DFT-r2SCAN predicts that the Σ67 (972)[-111] symmetric tilt grain boundary in fcc Cu has a minimum Cu-Cu distance of 2.25 Å.